crystal & space group & case & method & result \\
\hline
D03-ordered triiron aluminide & - & niobium substituting for iron (next to 4 Al and 4 Fe), 1-in-24 replacement & GGA-PBEsol & a-axis lattice constant 5.698 Å; mean dopant-site bond length (CN = 8) 2.564 Å; atomic volume change ΔΩ/Ω0 1.936 % \\
Mg14SiSb & P-6m2 & Li substituting for Mg (next to 10 Mg and 2 Sb), 2.38% Li & r²SCAN & a-axis lattice constant 6.229 Å; c 10.27 Å; mean dopant-site bond length (CN = 12) 3.129 Å; atomic volume change ΔΩ/Ω0 -0.396 % \\